Computed values

Q: What does r2SCAN+D3(BJ) give for AuGaTe2 (space group C2/m)?
A: The DOS within ~0.2 eV of EF is 0.466 states/eV per atom and the mean Fermi speed is 8.439 10⁵ m/s.

Task: estimate the LDA result for HfCoNiSi2 (space group I-4m2) (+0.75% biaxial strain in the (100) plane).
Answer: DOS within ~0.2 eV of EF 0.753 states/eV per atom and largest single-site spin moment (m_max) 0.000 Bohr magnetons

Task: estimate the LDA result for BiTiO3 (space group Pm-3m) (at 2 GPa).
Answer: DOS within ~0.2 eV of EF 0.444 states/eV per atom

Task: estimate the r2SCAN result for orthorhombic Cu2GeSe3 (space group Imm2).
Answer: DOS within ~0.2 eV of EF 0.127 states/eV per atom

Q: What does PBE give for Cu2GaN2I (space group I-4m2) (on the lattice of Cu2AlN2I)?
A: The DOS within ~0.2 eV of EF is 0.438 states/eV per atom.

Q: What does PBEsol give for W5Mo2 (space group Fmmm) (uniaxial strain ∥ [010]: +2.4%)?
A: The DOS within ~0.2 eV of EF is 0.532 states/eV per atom, the strain energy is 9.680 meV/atom and the axial stress under uniaxial loading (tensile positive) is 8.428 GPa.

Task: estimate the r2SCAN+rVV10 result for ordered Zr0.5Ti0.5Si (space group Pmmm) (at 12 GPa).
Answer: DOS within ~0.2 eV of EF 0.430 states/eV per atom and mean Fermi speed 5.738 10⁵ m/s

Task: estimate the r2SCAN+SOC result for Zr3TaC4 (space group R-3m).
Answer: DOS within ~0.2 eV of EF 0.226 states/eV per atom